Computed values

When hexagonal Mn6YGe6 (P6/mmm) is calculated with PBEsol+DMFT, the largest lasting magnetic moment of any d shell in the paramagnetic regime is 1.951 Bohr magnetons and the largest unscreened (instantaneous) d-shell local moment is 2.648 Bohr magnetons.
We ran PBEsol+DMFT on monoclinic CoI3 (C2/m) and found that its largest lasting magnetic moment of any d shell in the paramagnetic regime is 0.034 Bohr magnetons and its largest unscreened (instantaneous) d-shell local moment is 1.292 Bohr magnetons.
We ran PBEsol+DMFT on tetragonal CuNi6Al (P4/mmm) and found that its largest lasting magnetic moment of any d shell in the paramagnetic regime is 0.235 Bohr magnetons, its largest unscreened (instantaneous) d-shell local moment is 1.017 Bohr magnetons and its quasiparticle mass renormalization is 1.873.
When trigonal Fe5Ge(11-20) (P-3m1) (4.0 Å thick film) is calculated with PBEsol+DMFT, the largest lasting magnetic moment of any d shell in the paramagnetic regime is 2.305 Bohr magnetons and the largest unscreened (instantaneous) d-shell local moment is 2.619 Bohr magnetons.
When orthorhombic V4MgO10 (Amm2) is calculated with PBEsol+DMFT, the largest lasting magnetic moment of any d shell in the paramagnetic regime is 1.016 Bohr magnetons and the largest unscreened (instantaneous) d-shell local moment is 1.624 Bohr magnetons.
We ran PBEsol+DMFT on a (100) slab of WTaO4 (film thickness ca. 8 Å, Miller indices {001} in the underlying tetragonal lattice, Mo substitution at the outermost Ta positions) and found that its largest lasting magnetic moment of any d shell in the paramagnetic regime is 0.548 Bohr magnetons and its largest unscreened (instantaneous) d-shell local moment is 1.686 Bohr magnetons.
We ran PBEsol+DMFT on orthorhombic Al2Ru3B2 (Cmmm) and found that its largest lasting magnetic moment of any d shell in the paramagnetic regime is 0.106 Bohr magnetons, its largest unscreened (instantaneous) d-shell local moment is 1.488 Bohr magnetons and its quasiparticle mass renormalization is 1.143.
We ran PBEsol+DMFT on a neutral Mo-on-Te antisite in W3MoSe6Te2 (Imm2) (24-atom cell) and found that its largest lasting magnetic moment of any d shell in the paramagnetic regime is 1.559 Bohr magnetons and its largest unscreened (instantaneous) d-shell local moment is 2.252 Bohr magnetons.
We ran PBEsol+DMFT on orthorhombic Sn2Cu3PdCo2 (Fmmm) and found that its largest lasting magnetic moment of any d shell in the paramagnetic regime is 0.707 Bohr magnetons, its largest unscreened (instantaneous) d-shell local moment is 1.514 Bohr magnetons and its quasiparticle mass renormalization is 1.869.
When a neutral Al_{Zn} center in orthorhombic AlCrZnS4 (Imma) (supercell size: 28 atoms) is calculated with PBEsol+DMFT, the largest lasting magnetic moment of any d shell in the paramagnetic regime is 3.443 Bohr magnetons and the largest unscreened (instantaneous) d-shell local moment is 3.613 Bohr magnetons.
When Ag substituting for Ir in Zr3Fe2Ir (P4/mmm) (1 in 4) is calculated with PBEsol+DMFT, the largest lasting magnetic moment of any d shell in the paramagnetic regime is 0.583 Bohr magnetons and the largest unscreened (instantaneous) d-shell local moment is 1.777 Bohr magnetons.
When monoclinic PtCo3Fe(010) (P21/m) (5.4 Å thick film) is calculated with PBEsol+DMFT, the largest lasting magnetic moment of any d shell in the paramagnetic regime is 2.812 Bohr magnetons and the largest unscreened (instantaneous) d-shell local moment is 2.954 Bohr magnetons.
When tetragonal CuNiCo(100) (P4/nmm) (3.7 Å thick film) is calculated with PBEsol+DMFT, the largest lasting magnetic moment of any d shell in the paramagnetic regime is 1.388 Bohr magnetons, the largest unscreened (instantaneous) d-shell local moment is 1.797 Bohr magnetons and the quasiparticle mass renormalization is 3.335.
When Pb substituting for Mg in MgMnP (P4/nmm) (1 in 8) is calculated with PBEsol+DMFT, the largest lasting magnetic moment of any d shell in the paramagnetic regime is 3.197 Bohr magnetons and the largest unscreened (instantaneous) d-shell local moment is 3.407 Bohr magnetons.
When rhombohedral ZnV7 (R-3m) is calculated with PBEsol+DMFT, the largest lasting magnetic moment of any d shell in the paramagnetic regime is 0.329 Bohr magnetons and the largest unscreened (instantaneous) d-shell local moment is 1.940 Bohr magnetons.
When hexagonal ZnMn2C(10-10) (P63/mmc) (7.3 Å thick film) is calculated with PBEsol+DMFT, the largest lasting magnetic moment of any d shell in the paramagnetic regime is 3.357 Bohr magnetons and the largest unscreened (instantaneous) d-shell local moment is 3.553 Bohr magnetons.
We ran PBEsol+DMFT on the (100) surface of Nb5Fe (Cmmm) (4.5 Å film) and found that its largest lasting magnetic moment of any d shell in the paramagnetic regime is 0.249 Bohr magnetons, its largest unscreened (instantaneous) d-shell local moment is 1.794 Bohr magnetons and its quasiparticle mass renormalization is 1.175.
We ran PBEsol+DMFT on orthorhombic InPd6Cr (Pmmm) and found that its largest lasting magnetic moment of any d shell in the paramagnetic regime is 4.099 Bohr magnetons and its largest unscreened (instantaneous) d-shell local moment is 4.228 Bohr magnetons.
When a neutral V_{Nb} center in tetragonal AlNbC (P4/nmm) (supercell size: 48 atoms) is calculated with PBEsol+DMFT, the largest lasting magnetic moment of any d shell in the paramagnetic regime is 0.090 Bohr magnetons and the largest unscreened (instantaneous) d-shell local moment is 1.671 Bohr magnetons.
We ran PBEsol+DMFT on tetragonal Pd9CoFe2 (P4/mmm) and found that its largest lasting magnetic moment of any d shell in the paramagnetic regime is 3.014 Bohr magnetons and its largest unscreened (instantaneous) d-shell local moment is 3.118 Bohr magnetons.
We ran PBEsol+DMFT on the (10-10) surface of Ca3NiAl3Si2 (P-62m) (5.9 Å film) and found that its largest lasting magnetic moment of any d shell in the paramagnetic regime is 0.071 Bohr magnetons, its largest unscreened (instantaneous) d-shell local moment is 0.963 Bohr magnetons and its quasiparticle mass renormalization is 1.029.
When Ti substituting for Ta in AlB2-type TaB2 (P6/mmm) (1 in 8) is calculated with PBEsol+DMFT, the largest lasting magnetic moment of any d shell in the paramagnetic regime is 0.057 Bohr magnetons and the largest unscreened (instantaneous) d-shell local moment is 1.563 Bohr magnetons.
We ran PBEsol+DMFT on tetragonal PtNbSi2 (P4/nmm) and found that its largest lasting magnetic moment of any d shell in the paramagnetic regime is 0.117 Bohr magnetons, its largest unscreened (instantaneous) d-shell local moment is 1.722 Bohr magnetons and its quasiparticle mass renormalization is 1.074.
We ran PBEsol+DMFT on Co substituting for Fe (site 3 of 3) in Fe5Ga3 (Cmmm) (1 in 20) and found that its largest lasting magnetic moment of any d shell in the paramagnetic regime is 2.061 Bohr magnetons and its largest unscreened (instantaneous) d-shell local moment is 2.448 Bohr magnetons.